When a Hg₂As₃Br(0 1 0) slab [C2/c, No. 15] (thickness t = 9.3 Å) is calculated with r²SCAN, the E_vac − EF is 5.41 eV. We ran LDA on the (010) surface of NpPt [Cmcm] (20.6 Å film) and found that its E_vac − EF is 3.33 eV. We ran LDA on a Ba₃Ag₂Sn₂(0 0 1) slab [C2/m, No. 12] (thickness t = 7.8 Å) and found that its E_vac − EF is 2.48 eV. We ran LDA on a RuAl₂(0 0 1) slab [I4/mmm, No. 139] (thickness t = 12.6 Å) and found that its E_vac − EF is 3.14 eV.